Formula & Space group & Case & Functional & Remark & Formation energy [eV] \\
\hline
Ti$_{5}$Al$_{11}$ & P4mm & v$_{Ti}^{×}$ defect (site 4 of 5), 32-atom cell, Ti-rich & TM & doubtful: it includes the strain energy of another functional's geometry & 2.23 \\